Calculated properties

PBEsol run on Al3Ir2Ca2 (C2/m), neutral Ca monovacancy, 28-atom cell, chemical potentials of the pure elements finished: energy of formation = 3.01 eV
PET-MAD-S 1.6 (machine-learned potential) run on Cu5Pt2Ge (Pbam), neutral Cu-on-Ge antisite defect, 32-atom cell, chemical potentials of the pure elements finished: energy of formation = -0.07 eV
r2SCAN run on Zn4RhCo7B4 (P1) finished: average volume per atom = 10.1 Å³/atom
HSE06+D3 run on ZrP2O6F2 (P-3m1), sheet, 2 layers finished: electron affinity = 3.11 eV
r2SCAN run on Ta2Sr3O8 (R-3m), neutral Sr monovacancy (4-fold site), 52 atoms/cell (remark: doubtful: the cell's symmetry or starting geometry may have kept it from a lower structure) finished: calculated energy gap between occupied and unoccupied states = 0.000 eV
PET-MAD-S 1.6 (machine-learned potential) run on Pd2Te3 (R-3c), (10-11) slab, 5.8 Å thin film finished: specific surface energy = 0.46 J/m2
r2SCAN run on ordered In0.4Al0.6P (Cm), Cd atom occupying an Al lattice site (site 2 of 3), 1 out of 9 finished: substitution energy = 2.08 eV
PBEsol+DMFT run on MgVO3 (Cmcm), Si substituting for Mg, 1 in 6 finished: largest long-lived d-shell local moment in the paramagnetic state = 1.959 Bohr magnetons, maximum equal-time d-shell moment = 2.196 Bohr magnetons
r2SCAN run on GaNi2Y2 (Immm), (010) slab, 10.6 Å thin film finished: density of states within about 0.2 eV of the Fermi energy = 0.797 states/eV per atom
r2SCAN+rVV10+SOC run on Al2InC (P6_3/mmc), Ga atom occupying an In lattice site, 1 out of 8 finished: substitution energy = -0.05 eV
r2SCAN run on Co5Cr (Cm), (010) slab, 6.2 Å thin film (remark: doubtful: the cells may be in different spin or electronic states, so their differences needn't come from the stated change) finished: specific surface energy = 2.50 J/m2
BLYP run on Zn2IrMg2 (C2/c), (001) slab, 9.9 Å thin film finished: vacuum work function = 3.14 eV
PBEsol run on V2ZnO4 (I4_1/amd), Cr atom occupying a vanadium lattice site, 1 out of 8 finished: substitution energy = 0.89 eV
optB88-vdW run on VNb2C2 (C2/m), (001) slab, 5.5 Å thin film (remark: doubtful: it includes the strain energy of another functional's geometry) finished: specific surface energy = 2.72 J/m2
vdW-DF-cx run on Y2Ge5 (Pmmn) finished: calculated VBM–CBM gap = 0.00 eV
PET-OMAD-S (machine-learned potential) run on Sr4As2ClBr (P2/m) finished: elastic Debye temperature θ_D = 220.1 K
PBEsol run on Zr4GaN2S (P-6m2), Bi substituting for Zr (site 2 of 2), 1 in 16 finished: density of states within about 0.4 eV of the Fermi energy = 0.380 states/eV per atom
r2SCAN run on HfScAs (P4/nmm) finished: average volume per atom = 19.9 Å³/atom
PBEsol+DMFT run on Co2Y3 (P-3m1), (0001) slab, 11.6 Å thin film finished: largest long-lived d-shell local moment in the paramagnetic state = 0.114 Bohr magnetons, maximum equal-time d-shell moment = 1.416 Bohr magnetons, effective mass enhancement = 1.124
HSE06 run on monoclinic ZnAs2, (001) slab, 3.9 Å thin film finished: IP = 5.51 eV
r2SCAN+SOC run on Ir8Cu2Al5Ga (Amm2) finished: calculated VBM–CBM gap = 0.00 eV
r2SCAN run on Mo13V2 (P-1), (010) slab, 12.7 Å thin film finished: density of states within about 0.2 eV of the Fermi energy = 0.690 states/eV per atom
r2SCAN+D3(BJ) run on Nb3Te4 (P6_3/m), Mo atom occupying a Nb lattice site, 1 out of 12 finished: density of states within about 0.4 eV of the Fermi energy = 0.382 states/eV per atom
PBEsol run on ordered In0.5Al0.5P0.5Sb0.5 (R3m) finished: enthalpy of formation = -0.14 eV per atom
MS-B86bl run on MgCdTe2 (C2/m) finished: density of states within about 0.2 eV of the Fermi energy = 0.255 states/eV per atom
r2SCAN run on ordered Cd0.5Hg0.5S0.5Te0.5 (Pm), neutral Cd monovacancy (next to 2 S and 2 Te), 24-atom cell, chemical potentials of the pure elements finished: energy of formation = 2.91 eV
vdW-DF-C09 run on Co3Ti2Y (P4/mmm) (remark: doubtful: it includes the strain energy of another functional's geometry) finished: enthalpy of formation = -0.35 eV per atom
r2SCAN+D3(BJ)-ATM run on V2Ti3CN4 (I4mm), neutral vanadium monovacancy (next to 6 N), 50 atoms/cell finished: density of states within about 0.4 eV of the Fermi energy = 0.454 states/eV per atom
r2SCAN run on BeSnSb2 (I-42d) finished: average volume per atom = 28.3 Å³/atom
OFR2 run on Ga3Nb3Ti7Sb3 (P-62m), neutral Ti monovacancy (15-fold site), 32 atoms/cell finished: density of states within about 0.4 eV of the Fermi energy = 0.803 states/eV per atom
r2SCAN+D3(BJ)-ATM run on ordered Cd0.4Hg0.4Zn0.2Te (I-4m2), (100) slab, 9.1 Å thin film (remark: doubtful: it includes the strain energy of another functional's geometry) finished: specific surface energy = 0.30 J/m2
HSE06 run on GaMoO3 (C2/c), (110) slab, 13.4 Å thin film (remark: not the ground state) finished: IP = 5.08 eV